- Mn₅Ge, (100) film, roughly 7 Å in thickness, outermost Mn sites occupied by Fe: DFT (LDA) (remark: doubtful) D(E) averaged from about 0.2 eV below to about 0.2 eV above E_F 1.103 states/eV per atom, spin polarization near the Fermi level 5.71 %, maximum site-projected spin moment 3.337 μ_B
- (11-20)-oriented Ga₅N₂PAs₂ surface (R3m, rhombohedral), 7.3 Å slab: WC EA 4.1 eV
- (0 0 1)-oriented Ti₃MoRh surface (Cmcm, orthorhombic), 6.6 Å slab: DFT (r2SCAN) D(E) averaged from about 0.2 eV below to about 0.2 eV above E_F 0.838 states/eV per atom
- Cs₂TlMnCl₆, (110) film, thickness t ≈ 8 Å (ordered-cell indices), F substitution at the outermost Cl sites: hybrid DFT (HSE06) EA 3.9 eV
- (1 0 0)-oriented BaMgAgGe₂ surface (I-4m2, tetragonal), 4.5 Å slab: hybrid DFT (HSE06) work function φ 2.8 eV
- (0 0 1)-oriented ReSeTe surface (F-43m, cubic), 15.3 Å slab: DFT (PBEsol) work function φ 4.7 eV
- LaPd2GeSb (P4/nmm), (110) surface, 4.5 Å film: DFT (r2SCAN) surface formation energy 1.0 J m-2
- CdZnO2 (Pna21), (100) surface, 8.8 Å film: vdW-DF-cx (remark: doubtful: it includes the strain energy of another functional's geometry) surface formation energy 1.1 J m-2
- LaAu₁₀Ag₂ (P-1, triclinic), cadmium incorporated on the gold sublattice (site 5 of 6), 1-in-20 replacement: DFT (PBEsol) ΔE_sub -0.3 eV
- ordered W₀.₅Mo₀.₅O₂ (P-6m2, hexagonal), neutral vacant molybdenum site, in-plane strain: +2% biaxial, plane: (0001), cell size: 24 atoms, μ_i = μ_i(pure element): DFT (LDA) (remark: doubtful: it includes the strain energy of another functional's geometry) defect formation enthalpy ΔH_f 6.4 eV
- ordered Ge₂.₅Si₁.₅C₃ (Cm, monoclinic), bismuth incorporated on the germanium sublattice (site 4 of 5), 1-in-15 replacement: DFT (PBEsol) ΔE_sub 3.2 eV
- K₃Na₃As₂PH₃ (R3, rhombohedral): DFT (PBEsol) CBM effective mass 0.22 m₀